BaTiTeO6 [P312] / DFT (r2SCAN) / NLO coefficient d_powder: 2.56 pm/V / largest nonlinear optical coefficient d with fundamental and second harmonic polarised in the same direction: 3.71 pm/V / nonlinear optical Miller delta δM: 0.130 pm/V
Cu3NbTe2S2 [Cmm2] / DFT (r2SCAN) / NLO coefficient d_powder: 19.4 pm/V / largest nonlinear optical coefficient d with fundamental and second harmonic polarised in the same direction: 29.1 pm/V / nonlinear optical Miller delta δM: 0.066 pm/V
LiGaSi [F-43m] / DFT (r2SCAN) / NLO coefficient d_powder: 47.3 pm/V / largest nonlinear optical coefficient d with fundamental and second harmonic polarised in the same direction: 64.6 pm/V / index of refraction (n): 4.167 / nonlinear optical Miller delta δM: 0.011 pm/V
ordered Ba1.5Sr0.5CaMoO6 [P-4m2, #115] / DFT (r2SCAN) / NLO coefficient d_powder: 0.22 pm/V / largest nonlinear optical coefficient d with fundamental and second harmonic polarised in the same direction: 0.31 pm/V / nonlinear optical Miller delta δM: 0.006 pm/V
Ga4HgP4Se [R3m, #160] / DFT (r2SCAN) / NLO coefficient d_powder: 58.6 pm/V / largest nonlinear optical coefficient d with fundamental and second harmonic polarised in the same direction: 85.3 pm/V / nonlinear optical Miller delta δM: 0.086 pm/V
InPS4 [I-4, #82] / DFT (r2SCAN) / NLO coefficient d_powder: 23.9 pm/V / largest nonlinear optical coefficient d with fundamental and second harmonic polarised in the same direction: 32.7 pm/V / nonlinear optical Miller delta δM: 0.344 pm/V
MoO3 [P63] / DFT (r2SCAN) / NLO coefficient d_powder: 33.6 pm/V / largest nonlinear optical coefficient d with fundamental and second harmonic polarised in the same direction: 41.8 pm/V / nonlinear optical Miller delta δM: 0.337 pm/V
TlBe2BO3F2 [R32, #155] / DFT (r2SCAN) / NLO coefficient d_powder: 0.51 pm/V / largest nonlinear optical coefficient d with fundamental and second harmonic polarised in the same direction: 0.74 pm/V / nonlinear optical Miller delta δM: 0.110 pm/V
RhLaTe [F-43m, #216] / DFT (r2SCAN) / NLO coefficient d_powder: 77.3 pm/V / largest nonlinear optical coefficient d with fundamental and second harmonic polarised in the same direction: 106 pm/V / index of refraction (n): 3.855 / nonlinear optical Miller delta δM: 0.029 pm/V
La2MgGeO6 [R-3] / DFT (r2SCAN) / NLO coefficient d_powder: 0.00 pm/V / largest nonlinear optical coefficient d with fundamental and second harmonic polarised in the same direction: 0.00 pm/V
BiAg2LaO2Se2 [P4mm, #99] / DFT (r2SCAN) / NLO coefficient d_powder: 108 pm/V / largest nonlinear optical coefficient d with fundamental and second harmonic polarised in the same direction: 127 pm/V / nonlinear optical Miller delta δM: 0.213 pm/V
Pt2BaS3 [P41212, #92] / DFT (r2SCAN) / NLO coefficient d_powder: 0.00 pm/V / largest nonlinear optical coefficient d with fundamental and second harmonic polarised in the same direction: 0.00 pm/V
Ca4Mg4Fe3H22 [P-43m] / DFT (r2SCAN) / NLO coefficient d_powder: 3.16 pm/V / largest nonlinear optical coefficient d with fundamental and second harmonic polarised in the same direction: 4.32 pm/V / index of refraction (n): 2.086 / nonlinear optical Miller delta δM: 0.084 pm/V
Sb2O9S2 [P41212, #92] / DFT (r2SCAN) / NLO coefficient d_powder: 0.00 pm/V / largest nonlinear optical coefficient d with fundamental and second harmonic polarised in the same direction: 0.00 pm/V
Cs2S3 (dicesium trisulfide) [Cmc21, #36] / DFT (r2SCAN) / NLO coefficient d_powder: 19.7 pm/V / largest nonlinear optical coefficient d with fundamental and second harmonic polarised in the same direction: 30.8 pm/V / nonlinear optical Miller delta δM: 1.005 pm/V
ordered Mg0.5Cd0.25Zn0.25S [I-42m, #121] / DFT (r2SCAN) / NLO coefficient d_powder: 4.45 pm/V / largest nonlinear optical coefficient d with fundamental and second harmonic polarised in the same direction: 6.07 pm/V / nonlinear optical Miller delta δM: 0.100 pm/V
YAl2N3 [Cmc21] / DFT (r2SCAN) / NLO coefficient d_powder: 2.61 pm/V / largest nonlinear optical coefficient d with fundamental and second harmonic polarised in the same direction: 3.50 pm/V / nonlinear optical Miller delta δM: 0.039 pm/V
ordered Ba0.5Ca0.5Ga2O4 [Imm2, #44] / DFT (r2SCAN) / NLO coefficient d_powder: 0.88 pm/V / largest nonlinear optical coefficient d with fundamental and second harmonic polarised in the same direction: 1.60 pm/V / nonlinear optical Miller delta δM: 0.071 pm/V
BaB2S4 [Cc] / DFT (r2SCAN) / NLO coefficient d_powder: 7.03 pm/V / largest nonlinear optical coefficient d with fundamental and second harmonic polarised in the same direction: 11.8 pm/V / nonlinear optical Miller delta δM: 0.159 pm/V
Sb3AsS6 [Pmc21] / DFT (r2SCAN) / NLO coefficient d_powder: 46.7 pm/V / largest nonlinear optical coefficient d with fundamental and second harmonic polarised in the same direction: 83.7 pm/V / nonlinear optical Miller delta δM: 0.040 pm/V
Er3GaS6 [Cmc21] / DFT (r2SCAN) / NLO coefficient d_powder: 6.63 pm/V / largest nonlinear optical coefficient d with fundamental and second harmonic polarised in the same direction: 10.1 pm/V / nonlinear optical Miller delta δM: 0.053 pm/V
CdMg2SeS2 [Cmc21, #36] / DFT (r2SCAN) / NLO coefficient d_powder: 2.66 pm/V / largest nonlinear optical coefficient d with fundamental and second harmonic polarised in the same direction: 4.47 pm/V / nonlinear optical Miller delta δM: 0.064 pm/V
Mg2BiYO6 [R3, #146] / DFT (r2SCAN) / NLO coefficient d_powder: 7.41 pm/V / largest nonlinear optical coefficient d with fundamental and second harmonic polarised in the same direction: 10.3 pm/V / nonlinear optical Miller delta δM: 0.227 pm/V
HoCsSiS4 [P212121, #19] / DFT (r2SCAN) / NLO coefficient d_powder: 0.60 pm/V / largest nonlinear optical coefficient d with fundamental and second harmonic polarised in the same direction: 0.81 pm/V / nonlinear optical Miller delta δM: 0.016 pm/V
CuBi2KS4 [Cmc21, #36] / DFT (r2SCAN) / NLO coefficient d_powder: 50.7 pm/V / largest nonlinear optical coefficient d with fundamental and second harmonic polarised in the same direction: 118 pm/V / nonlinear optical Miller delta δM: 0.072 pm/V
BeMgTe2 [I-42d, #122] / DFT (r2SCAN) / NLO coefficient d_powder: 8.86 pm/V / largest nonlinear optical coefficient d with fundamental and second harmonic polarised in the same direction: 12.1 pm/V / nonlinear optical Miller delta δM: 0.072 pm/V
BaAu2GeSe2S2 [C2] / DFT (r2SCAN) / NLO coefficient d_powder: 17.4 pm/V / largest nonlinear optical coefficient d with fundamental and second harmonic polarised in the same direction: 28.1 pm/V / nonlinear optical Miller delta δM: 0.089 pm/V
LaTa7O19 (lanthanum heptatantalate) [P-6c2, #188] / DFT (r2SCAN) / NLO coefficient d_powder: 0.30 pm/V / largest nonlinear optical coefficient d with fundamental and second harmonic polarised in the same direction: 0.44 pm/V / nonlinear optical Miller delta δM: 0.004 pm/V
ZnTiN2 (zinc titanium nitride) [P3m1, #156] / DFT (r2SCAN) / NLO coefficient d_powder: 25.9 pm/V / largest nonlinear optical coefficient d with fundamental and second harmonic polarised in the same direction: 35.3 pm/V / nonlinear optical Miller delta δM: 0.028 pm/V
InAuSe2 [I-42m, #121] / DFT (r2SCAN) / NLO coefficient d_powder: 20.5 pm/V / largest nonlinear optical coefficient d with fundamental and second harmonic polarised in the same direction: 28.1 pm/V / nonlinear optical Miller delta δM: 0.099 pm/V
Be2MgSe3 [Cc, #9] / DFT (r2SCAN) / NLO coefficient d_powder: 3.00 pm/V / largest nonlinear optical coefficient d with fundamental and second harmonic polarised in the same direction: 4.39 pm/V / nonlinear optical Miller delta δM: 0.042 pm/V
AlLaBaO4 [P212121, #19] / DFT (r2SCAN) / NLO coefficient d_powder: 0.79 pm/V / largest nonlinear optical coefficient d with fundamental and second harmonic polarised in the same direction: 1.09 pm/V / nonlinear optical Miller delta δM: 0.035 pm/V